Calculated properties

rev-vdW-DF2 gives Rh(C2H4)2(acac) adsorbed on Rh(211) precovered with 1.7 acac per nm² (1.78 nm² cell, acac: acetylacetonate) a net atoms-in-molecules (AIM) charge of the adsorbate of -0.35 e, an adsorption-induced work function change of -0.71 eV and a highest unscaled harmonic adsorbate frequency ω<sub>max</sub> of 3127 cm^-1.

r2SCAN+rVV10//rev-vdW-DF2 gives the cleavage of adsorbed SiH<sub>2</sub>Cl<sub>2</sub> to adsorbed SiHCl<sub>2</sub> plus adsorbed H on Ni-terminated δ-Ni<sub>2</sub>Si(100) (b < a < c) precovered to 22.9 Ni per nm² (slab area 1.05 × 10⁻¹⁴ cm² per cell) (remark: the same calculation in rev-vdW-DF2 missed its lab check on clean surfaces' barriers; may include the slab's own magnetism; an adsorbed state may be short-lived; it may split as it lands; the saddle is mainly another motion than the bond's breaking) an activation energy from the adsorbed reactant of 0.07 eV.

RPBE + transition-state theory with r2SCAN vibrations predicts that HfAl<sub>3</sub> (I4/mmm, No. 139) (stoichiometric composition, Strukturbericht D0_22) (remark: the same calculation in r2SCAN missed its lab check on diffusion in compounds; a lower path may exist) has an in-plane (basal) diffusion activation energy Q at 300 °C for net transport of entire formula units (not tracer diffusion) of 3.28 eV, a log10 of the mass-transport (not tracer) diffusion coefficient of whole formula units in cm²/s at 100 °C in the basal plane of -46.7, a log10 of the mass-transport (not tracer) diffusion coefficient of whole formula units in cm²/s at 300 °C in the basal plane of -31.3 and a log10 of the mass-transport (not tracer) diffusion coefficient of whole formula units in cm²/s at 400 °C in the basal plane of -27.0.

PBEsol on HSE06 geometries gives Y<sub>Zr</sub>-Ta<sub>Zr</sub> in baddeleyite (zirconium dioxide) (charge +1, spin 1/2, about C1 symmetry, nucleus: O with 3 Zr at 2.06 to 2.16 Å, 2.69 Å from the atom with the most spin) a ¹⁷O isotropic hyperfine coupling constant of -2.64 MHz, an A<sub>dip</sub>(¹⁷O) (A∥ = A<sub>iso</sub> + 2A_dip) of -9.54 MHz, a ¹⁷O quadrupolar coupling constant C<sub>Q</sub> of -0.01 MHz and a ∫(ρ↑ − ρ↓) dV over the atom's Voronoi cell of 0.060 electrons.

PBEsol + non-self-consistent spin-orbit coupling on rescaled r2SCAN geometries predicts that a free-standing wire, 0.64 nm across and running along [001], of ditantalum silicide (Ta<sub>2</sub>Si) (I4/mcm, No. 140) (wire stoichiometry Ta<sub>6</sub>Si<sub>4</sub>, 10 atoms in the 1D unit cell) (remark: functionals differ widely on its moments; run without spin, though it may be magnetic) has a density of states at the Fermi level of 0.369 states/(eV atom).

LAK ΔSCF on r2SCAN geometries predicts that an O atom (neighbours Ga at 1.87 Å (which has 3 O), Ga at 1.88 Å (5 O), Ga at 1.98 Å (5 O); 3.06 Å from the defect) at an O vacancy (charge 0; the missing O was bonded to 3 Ga; nearest metals Ga at 1.4 Å, Ga at 1.6 Å, Ga at 2.0 Å, Zn at 3.4 Å and Ga at 3.5 Å) in amorphous Ga-Zn-O with Ga:Zn = 2:1 (remark: not checked against measurements; a learned potential made the glass) has a ΔBE(O 1s) relative to the O mean in the defect-free film of -0.52 eV.

r2SCAN predicts that an added Ni atom in a-ZrSiO<sub>4</sub> (averaged over the lowest-energy site in each cell) (remark: not checked against measurements; a learned potential made the glass; charge or spin leaves the guest in some cells; an electronic state is unsure; inside a band) has a transition level ε(+3/+2) measured from the VBM of -0.04 eV.

HSE06 predicts that C on O's site next to Sr on Hf's site in HfO2 (Pca21) (in its lowest form at each charge) (remark: not checked against measurements) has a relaxation volume for q = +1, E<sub>F</sub> at the VBM of 15.8 Å^3 and a relaxation volume ΔV<sub>rel</sub> of the +1 charge state, Fermi energy at the conduction band edge of 17.2 Å^3.

PBEsol on r2SCAN geometries gives solute Rh atoms in vanadium mononitride (VN) (P-6m2, No. 187) (chemical-potential range limited by precipitation of the pure elements or by vacancies forming spontaneously, without other compounds as competing phases) (remark: the same calculation in r2SCAN missed its lab check) an equilibrium activation energy for diffusion by the V vacancy mechanism, relative to its most stable site (V-rich limit) of 7.17 eV and an equilibrium E<sub>a</sub> for V-vacancy-assisted diffusion from the ground-state site, N-rich of 4.42 eV.

r2SCAN+rVV10 predicts that Mg_5 cluster on the clean TaC(100) surface (before reaction with the surface) (remark: this method missed its lab check; a larger cell may hold a lower, longer shape) has an energy of the non-flat (heaped or upright) geometry referenced to the flat-lying geometry of 0.68 eV.

DD-PBE0 on HSE06 geometries gives V<sub>Zn</sub>-Ag<sub>Zn</sub> in zincite (zinc(II) oxide) (charge +1, spin 1, about C1 symmetry, nucleus: Zn with 4 O at 1.94 to 2.02 Å, 3.97 Å from the atom with the most spin) (remark: the ground state is unsure; the isotropic part lacks core polarization) an isotropic hyperfine coupling constant of ⁶⁷Zn of -10.6 MHz and a b(⁶⁷Zn) (hyperfine convention A∥ = a + 2b) of -1.07 MHz.

LC-ωPBE-D3(BJ)/SMD//B3LYP-D4 with no outer waters gives the aqueous conversion of [Ce(C3H2O4)(OH)(H2O)4]⁺ (distorted pentagonal bipyramidal, singlet, ligand bound by 2 carboxyl O) to [CeO(C3H3O4)(H2O)5]⁺ (pentagonal bipyramidal, singlet, ligand bound by 1 carboxyl O, protonated at carboxyl O) (balanced by liquid water; ligand, in any protonation state: malonate) (remark: not checked against measurements) a Gibbs energy change under standard-state conditions at 25 °C of -4.1 kJ mol⁻¹.

r2SCAN gives an O atom (bonded to 1 In and 2 Ga at 1.86 to 2.15 Å) (the higher in coupling of 2 such) in amorphous In-Ga-O with In:Ga = 1:1 (non-defective cell, melt-quench realization 6) (remark: such values missed their lab check; a learned potential made the glass) an oxygen-17 quadrupolar coupling C_Q of 5.27 MHz and a η (EFG) of 0.82.

r2SCAN+rVV10 gives one O atom on free-standing graphene with a four-atom hole (one C and its three neighbours) whose 6 rim atoms each carry one H (at its landing spot on the sheet) a wavenumber of the guest's highest vibration in the harmonic approximation (sheet immobilised) of 774 cm^-1, a 2nd largest harmonic wavenumber from the guest-only partial Hessian (sheet frozen) of 710 cm^-1 and a fixed-sheet ν̃_harm of the 3rd highest guest mode of 408 cm^-1.

HSE06 on r2SCAN+rVV10 geometries predicts that Tm-substituted m-phase HfO<sub>2</sub> (P21/c) with a Tm cation fraction of 6.25% and a compensating O-vacancy fraction of 1.56% (fully relaxed Hf<sub>30</sub>Tm<sub>2</sub>O<sub>63</sub> supercell, one special quasi-random structure) (remark: not checked against measurements; 4f levels left out) has an E<sub>HOMO</sub> − E<sub>HOMO</sub>(polar Pca2_1 phase), anion-aligned of 0.02 eV and a CBM relative to the polar Pca21 phase's CBM, anion-aligned of 0.21 eV.

detailed balance with unit sticking on optB88-vdW//rev-vdW-DF2 gives the CO adsorbate on Ir(100) (remark: the same calculation in rev-vdW-DF2 missed its lab check on binding energies) a common logarithm of the desorption rate coefficient k<sub>des</sub> in s⁻¹ at 200 °C of -7.1, a common logarithm of the desorption rate coefficient k<sub>des</sub> in s⁻¹ at 300 °C of -3.2 and a common logarithm of the desorption rate coefficient k<sub>des</sub> in s⁻¹ at 400 °C of -0.4.

r2SCAN predicts that Hf on Al's site next to La on Al's site in α-Al2O3 (R-3c) (in its lowest form at each charge) (remark: the supercell may bias an open shell's anisotropy; not checked against measurements) has a lowest eigenvalue of the elastic dipole tensor in charge state 0 (positive for lattice expansion) of 32.1 eV, a P<sub>2</sub> (q = 0), elastic dipole tensor eigenvalue with P<sub>1</sub> ≤ P<sub>2</sub> ≤ P<sub>3</sub> (positive for expansion) of 57.5 eV and a largest eigenvalue of the defect force-dipole tensor at charge 0 (positive when the defect expands the lattice) of 57.5 eV.

r2SCAN on r2SCAN+rVV10 geometries predicts that an O atom (bonded to C, and to Zn of the surface; accepting an H bond from O) of intact adsorbed acetylacetone (enol) on bare zinc-blende ZnS(110) (coverage 0.82 per nm²) (remark: less sure, as electrons probably drifted into a level that the hole pulls down) has a Bader charge on O in the core-hole state, including the charge of the hole of -0.74 e and a change in adsorbate Bader electron population from the ground state to the core-hole state (overestimates electron transfer) of 0.17.

r2SCAN gives diffusive transport of rhenium along the Σ3[1-10](112) symmetric tilt GB in molybdenum (bcc) (remark: this method missed its lab check) an E<sub>m</sub> of the substitutional Re–Mo vacancy pair along [1-10] of 1.69 eV and an E<sub>m</sub> of the substitutional Re–Mo vacancy pair along [11-1] of 1.48 eV.

ωB97M-V//ωB97X-D3(BJ) predicts that the protolytic elimination of HF from Pt(NH<sub>2</sub>)<sub>3</sub>F<sub>3</sub> + NH<sub>3</sub> to form Pt(NH<sub>2</sub>)<sub>4</sub>F<sub>2</sub> in the gas phase (remark: this method missed its lab check on activation energies; spin-contaminated; part of the path wasn't followed, so the barrier may be higher) has an activation enthalpy at 298 K relative to the separated reactants on the singlet surface of 55.9 kJ mol⁻¹.

RPBE at r2SCAN's lattice gives F<sub>i</sub>-Mg<sub>Ga</sub> in hexagonal gallium(III) nitride (charge 0, Cs symmetry, local vibrational mode: the 3rd highest of 6, mostly of atoms other than the defect's F and Mg) (remark: may lie within the host's longitudinal optical band) a harmonic frequency of 739 cm^-1.

r2SCAN predicts that the Σ51 (117)[1-10] symmetric tilt grain boundary in fcc Cu (uniaxial strain normal to the GB at 0 K (transverse lattice clamped), 48-site supercell, 2.5 Å minimum lateral extent, 12 Å between boundaries, 450 eV cutoff, strain measured from the clean bicrystal) has a distance between the Cu–Cu neighbours stretched most by the load at the highest stress of 3.90 Å, a radius of the largest empty sphere at the stress maximum, to the nearest atomic centre of 2.2 Å and a maximum lateral displacement between neighbouring atoms at peak stress of 0.9 Å.

ωB97M-V/SMD//B3LYP-D4 gives the aqueous cleavage of the B-N bond of B(OH)2-NHBH2 (a cluster model of boron nitride) by water (3 further explicit waters, in pure water, associative path) (remark: this method missed its lab check) a relative Gibbs energy of the pre-reactive complex (25 °C, separated reactants as zero) of 14.8 kJ mol⁻¹, a TS2 free energy vs. free reactants (3 H transfers, 25 °C) of 101.2 kJ mol⁻¹ and a ΔG of the second intermediate vs. separated reactants (adduct, 25 °C) of 65.9 kJ mol⁻¹.

ωB97M-V//ωB97X-D3(BJ) gives the protolytic elimination of HBr from MoBr<sub>4</sub> + N<sub>2</sub>H<sub>4</sub> to form Mo(NH<sub>2</sub>NH)Br<sub>3</sub> in the gas phase (remark: this method missed its lab check on activation energies; the saddle lies below the separated products) a ΔH‡ (298 K, triplet path, vs. separated reactants) of -21.8 kJ mol⁻¹.

r2SCAN+rVV10 predicts that the reaction Sr-O + NH3 → Sr-NH2 + H-O of one molecule with one Sr-O bond in amorphous SrTiO3 (at one 2.61 Å bond picked for a low product, with the attacked Sr bonded to 8 O, and the leaving O to 1 Ti and 3 Sr at angles of 87°, 104° and 159° to the bond) (remark: a learned potential made the glass; other bonds change too; the attacked bond doesn't fully break) has a ZPE correction to the barrier measured from the separated reactants (free gas and empty glass) of 0.01 eV and a ΔE<sub>ZPE</sub> for the reaction (starting from the free gas and the empty glass) of 0.09 eV.

DD-r2SCAN gives N<sub>O</sub> in anatase titania (total magnetic moment 1 μB for q = +4 and 2 μB for q = +3, metastable configuration at q = +4) (remark: it has rearranged away from the named sites; one charge is never the lowest (negative U); the host also self-traps holes; such values missed their lab check) a vertical PL energy, valence band hole captured by the defect at q = +3 of 0.08 eV.

r2SCAN predicts that an interstitial W solute atom in hydrogenated amorphous silicon carbonitride SiCN:H (21% H) (charge +4 e, most stable site in each amorphous cell, cell-averaged) (remark: the glass is a bond-switching model; the guest binds to a flaw of the glass in some cells) has a Bader charge of W of 1.93 e and a total magnetization of 0.0 μB.

PBEsol gives a C adatom on Nb(110) (remark: the same calculation in r2SCAN+rVV10 missed its lab check on barriers; the adatom is metastable, as it's lower once it enters or rearranges the surface; it may sink or react before it hops) an activation energy for adatom hopping along the easiest direction of 1.815 eV.

ωB97X-V predicts that the transition state of the gas-phase ligand exchange Ru(acac)2(CO)2 + Al(CH3)2Cl → Ru(acac)Cl(CO)2 + Al(acac)(CH3)2 (singlet path, step 1 of 2; acac: acetylacetonate) has an interatomic distance R(Ru-O) for the bond cleaved during the reaction of 2.09 Å, a Mayer bond order of the Ru–O bond broken in the reaction of 0.48, an interatomic distance R(Al-Cl) for the bond cleaved during the reaction of 2.21 Å, a Mayer bond order of the Al–Cl bond broken in the reaction of 0.83, a separation of the ruthenium and chlorine atoms between which the reaction forms a bond of 3.06 Å and a bond order (Mayer) of the Ru–Cl bond formed on going from reactants to products of 0.20.

r2SCAN predicts that a Ga atom (bonded to 4 O; 3.38 Å from the defect) at an O vacancy (charge +2; the missing O was bonded to 3 Ga; nearest metals Ga at 1.7 Å, Ga at 2.4 Å, Ga at 2.7 Å, Ga at 2.9 Å and Ga at 3.2 Å) in amorphous Ga-Zn-O with Ga:Zn = 5:1 (remark: such values missed their lab check; a learned potential made the glass) has a ⁷¹Ga quadrupolar coupling constant C_Q of 13.7 MHz and a η (EFG) of 0.34.

r2SCAN predicts that an O atom (bonded to 2 Ga and 1 Zn; 3.97 Å from the defect) at interstitial H (charge -1; as a hydroxyl; nearest metals Ga at 2.4 Å, Ga at 2.5 Å, In at 3.1 Å, Ga at 3.3 Å and Ga at 3.3 Å) in amorphous In-Ga-Zn oxide (In:Ga:Zn = 1:2:1) (remark: such values missed their lab check; a learned potential made the glass; metals trap two of the electrons, and in HSE06 such forms are almost never as stable as charge +1; includes a lasting rearrangement of the glass) has an oxygen-17 quadrupolar coupling C_Q of 5.09 MHz and a η (EFG) of 0.56.

LAK on r2SCAN geometries predicts that an O atom (bonded to 3 In; 3.41 Å from the defect) at interstitial H (charge -1; as H on metal; nearest metals In at 1.8 Å, In at 1.9 Å, In at 3.0 Å, In at 3.4 Å and Zn at 3.7 Å) in amorphous In-Zn-O with In:Zn = 2:1 (remark: such values missed their lab check; a learned potential made the glass; usually not the lowest form at this charge; includes a lasting rearrangement of the glass) has an oxygen-17 quadrupolar coupling C_Q of 5.68 MHz.